DFT results

With vdW-DF-C09, we obtain for the sodium gallium selenide NaGaSe$_{2}$ (space group R$\bar{3}$m) a conduction-band effective mass of 0.31 m0. With GGA-PBEsol, we obtain for the barium strontium calcium oxide BaSrCa$_{2}$O$_{8}$ (space group C2/m) (remark: doubtful) a hole effective mass m$_{h}$* harmonically averaged over directions of 2.083 m0.